Simulation summary

Calculations on a (110)-oriented LaCuIn<sub>2</sub> surface (space group #63) (8.3 Å thick layer) with rMS-RPBEl yield a vacuum work function of 3.91 eV.

With r2SCAN, we obtain for Ca<sub>2</sub>Zn<sub>4</sub>AlSn<sub>3</sub> (space group #21) an enthalpy of formation of -0.29 eV atom⁻¹.

With r2SCAN, we obtain for Cs2CuAuCl6 (space group I4/mmm) a volume per atom of 28.3 Å^3/atom.

With PBEsol, we obtain for a (010)-oriented TiCo<sub>6</sub>Al<sub>5</sub> surface (space group #65) (18.1 Å thick layer) a surface energy γ of 2.20 J/m².

Calculations on the neutral titanium vacancy (V<sub>Ti</sub>) in ScTi<sub>2</sub>Al<sub>4</sub> (space group #139) (periodic cell with 28 atoms) with LDA yield a DOS near E<sub>F</sub> (about ±0.4 eV) of 0.907 states/eV per atom.

Calculations on PdF<sub>5</sub> (space group #15) with LDA yield a DOS near E<sub>F</sub> (about ±0.4 eV) of 0.788 states/eV per atom.

Calculations on a neutral Al vacancy in LuAlSi (space group Cmcm) (36-atom cell) with PBEsol yield a DOS near E<sub>F</sub> (about ±0.4 eV) of 0.339 states/eV per atom.

Calculations on a (001) film of ZrTaSi (about 7 Å thick (on the ordered crystal's own axes), with Ti for the outermost Zr) with mBEEF yield a vacuum work function of 3.95 eV.

Calculations on a (11-20)-oriented Ta<sub>2</sub>W<sub>3</sub>Mo<sub>4</sub> surface (space group #164) (8.9 Å thick layer) with HSE06 yield a calculated energy gap of 0.00 eV.

With PET-OMAD-S (machine-learned potential), we obtain for A15 Nb<sub>3</sub>Te a volume per atom of 17.9 Å^3/atom.

With HSE06, we obtain for an iron-for-scandium substitution (Fe<sub>Sc</sub>) in Sc<sub>4</sub>C<sub>3</sub> (space group #220) (substituted fraction x = 1/16) (remark: doubtful: it includes the strain energy of another functional's geometry) an energy of substitution of 2.80 eV.

With optB86b-vdW, we obtain for a (111)-oriented VCr surface (space group #227) (16.6 Å thick layer) a DOS near E<sub>F</sub> (about ±0.2 eV) of 0.906 states/eV per atom.

Calculations on a (100)-oriented YCuO<sub>3</sub> surface (space group #62) (12.4 Å thick layer) with TASK yield an ionization potential of 5.76 eV.

Calculations on a phosphorus-for-oxygen substitution (P<sub>O</sub>) (site 1 of 3) in Ba<sub>5</sub>Ta<sub>4</sub>O<sub>15</sub> (space group #164) (substituted fraction x = 1/15) with revPBE0 (remark: doubtful) yield a calculated width of the largest electronic gap close to E<sub>F</sub> of 1.160 eV, a total spin magnetic moment of the cell of 0.500 Bohr magnetons and a largest atomic spin magnetic moment of 0.274 Bohr magnetons. When Ba5Ta4O15 (P-3m1) is measured, the optical gap is 4.06 eV (undoped).

Calculations on monoclinic Ba<sub>2</sub>CoSi<sub>2</sub>O<sub>7</sub> with r2SCAN yield a largest atomic spin magnetic moment of 2.548 Bohr magnetons.

With HSE06, we obtain for the (100) surface of LaRuCoB2 (space group I-4m2) (9.4 Å film) a vacuum work function of 4.00 eV.

Calculations on a mercury-for-aluminum substitution (Hg<sub>Al</sub>) (next to 3 P and 1 Si) in AlSiP (space group #156) (substituted fraction x = 1/18) with r2SCAN+D4 yield an energy of substitution of 2.38 eV.

With r2SCAN, we obtain for the (110) surface of Ta5Nb3 (space group P4/mmm) (11.6 Å film) a vacuum work function of 4.71 eV.

With HSE06, we obtain for a (11-20)-oriented ZrCuSn surface (space group #187) (8.8 Å thick layer) a vacuum work function of 4.25 eV.

Calculations on Sc<sub>3</sub>Mo<sub>4</sub> (space group #139) with PET-OMAD-S (machine-learned potential) yield an enthalpy of formation of -0.02 eV atom⁻¹.

With vdW-DF-cx, we obtain for TiVN (space group Cmmm) (remark: doubtful: it includes the strain energy of another functional's geometry) an energy of mixing ΔE<sub>mix</sub> (reference states: Ti<sub>2</sub>N and V<sub>2</sub>N, both in space group P42/mnm) of -3.221 meV per atom.

With PET-OMat-S (machine-learned potential), we obtain for Li<sub>3</sub>ClI<sub>2</sub> (space group #44) an incompressibility of 17 GPa.

With r2SCAN, we obtain for the neutral oxygen interstitial (O<sub>i</sub>) in CaAg<sub>2</sub>Si<sub>2</sub> (space group #139) (periodic cell with 25 atoms) a DOS near E<sub>F</sub> (about ±0.4 eV) of 0.287 states/eV per atom.

With EAM (force field), we obtain for PdAu<sub>4</sub>Ag<sub>3</sub> (space group #139) an incompressibility of 147 GPa.

With r2SCAN+D3(BJ), we obtain for a neutral titanium interstitial (Ti<sub>i</sub>) in ordered Hf<sub>0.75</sub>Ti<sub>0.25</sub>Se<sub>2</sub> (space group #164) (36-atom supercell, referenced to the pure elements) an E<sub>form</sub> of -0.74 eV.

Calculations on AgCu<sub>3</sub> (space group #74) with EAM (force field) yield a G<sub>H</sub> of 43.67 GPa, an E<sub>Hill</sub> of 118.7 GPa, a ν<sub>H</sub> of 0.359, a v<sub>L</sub> (polycrystal) of 4.609 km/s, a transverse sound velocity v<sub>t</sub> of the polycrystalline aggregate of 2.161 km/s and a Debye temperature (elastic) of 306.1 K.

With HSE06, we obtain for a (010)-oriented Ba<sub>4</sub>Sr<sub>3</sub>Ca<sub>2</sub> surface (space group #12) (13.3 Å thick layer) a calculated energy gap of 0.00 eV.

With r2SCAN, we obtain for the (11-20) surface of LaYSeS (space group R3m) (16.1 Å film) a mean NN distance of 2.788 Å, a slab thickness between the outermost nuclei of 14.55 Å and a shortest interatomic distance d<sub>min</sub> of 2.606 Å.

With v2-sregTM, we obtain for Ga<sub>8</sub>N<sub>3</sub>P<sub>3</sub>Sb<sub>2</sub> (space group #6) a DOS near E<sub>F</sub> (about ±0.4 eV) of 0.080 states/eV per atom.

Calculations on a (100)-oriented SrS<sub>3</sub> surface (space group #113) (6.7 Å thick layer) with PBEsol yield a CBM depth below vacuum of 4.03 eV.

With SCAN+rVV10, we obtain for a lutetium-for-magnesium substitution (Lu<sub>Mg</sub>) in geikielite (MgTiO<sub>3</sub>) (space group #148) (substituted fraction x = 1/8) a calculated width of the largest electronic gap close to E<sub>F</sub> of 3.735 eV and a calculated highest occupied to lowest unoccupied eigenvalue gap of 0.246 eV. Experimentally, undoped MgTiO3 (R-3) has a band gap of 3.7 eV (298 K).

Calculations on P substituting for S (next to 4 Ge and 2 Sn) in SnGe2STe2 (space group Pm) (1 in 4) with r2SCAN yield an a-axis lattice constant of 7.300 Å, a lattice parameter b of 4.073 Å, a length of lattice vector c of 11.00 Å, a mean dopant–neighbour distance over the 6 closest atoms of 2.794 Å and a ΔV<sub>atom</sub>/V<sub>atom</sub> of -4.659 %.